{"compound": "Sb4Se5S", "system": "two-dimensional structure, +1.6% uniaxial strain in its plane, at right angles to a shortest lattice vector", "method": "DFT-PBE", "hole effective mass mh* harmonically averaged over directions [mₑ]": 0.786, "total energy per atom referenced to zero strain [meV per atom]": 0.029, "uniaxial stress as force per unit width (positive for tension) [N/m]": 0.176}
{"compound": "orthorhombic Fe2PdPt3Ni2", "space_group": "Pmmm", "method": "DFT-PBEsol", "unit cell dimension a [Å]": 3.804, "b [Å]": 3.811, "c lattice constant [Å]": 7.279, "calculated density [g/cm³]": 14.49, "average nearest-neighbor distance [Å]": 2.630}
{"compound": "trigonal BeMn2S2Se", "space_group": "P3m1", "method": "DFT-PBE", "remark": "not the ground state", "ΔHf [eV per atom]": -0.54}
{"compound": "tetragonal InGa5Al2N8", "space_group": "I-4m2", "method": "DFT-PBEsol", "unit cell dimension a [Å]": 6.406, "c lattice constant [Å]": 9.061, "calculated density [g/cm³]": 5.623, "average nearest-neighbor distance [Å]": 1.926}
{"compound": "MgSnS2", "space_group": "P4/mmm", "method": "DFT-r2SCAN", "remark": "doubtful: it includes the strain energy of another functional's geometry", "ΔHf [eV per atom]": -0.92}
{"compound": "hexagonal RuPd3", "space_group": "P-6m2", "system": "at 2 GPa", "method": "DFT-PBEsol", "DOS at EF [states/eV per atom]": 1.488}
{"compound": "Y2MgP2Br2", "space_group": "R3m", "method": "DFT-PBE", "volume [Å3/atom]": 29.1}
{"compound": "trigonal Ga5AlAs6", "space_group": "P31m", "method": "DFT (LDA)", "ΔHf [eV per atom]": -0.35}